First-principles data

With revPBE+D3(BJ), we obtain for Sr3ZnHF7 (Amm2) a hole effective mass (harmonic mean over directions) of 2.421 m_e.